First-principles data

Crystal, Space group, Method, Remark, Magnetization M [μB/atom]
HfO8V3, Pm, SCAN, -, 0.25
MgMn5Ir2, Amm2, GGA-PBE, doubtful, 0.83